Calculated properties

When the reaction O-H* + O-Al(OH)2* → (O)2Al(OH)* + H2O (condensation; following O-H* + AlMe3 → O-AlMe2* + CH4 and then O-AlMe2* + H2O → O-AlMe(OH)* + CH4 and then O-AlMe(OH)* + H2O → O-Al(OH)2* + CH4; the grafted Al is bonded to one O and one OH of the surface) on amorphous SiO2 with a surface OH density of 4.1 nm⁻² (simulation cell of area 1.45 nm²) is calculated with HSE06-D3(BJ)//r²SCAN+rVV10 with a ωB97M-V cluster correction (remark: not checked against measurements; one patch of a glass that a learned potential made), the barrier height ΔE‡ is 0.70 eV, the reverse activation energy relative to the adsorbed products is 0.67 eV and the largest energy rise from any state to any later state along the reaction coordinate, including product desorption is 1.53 eV.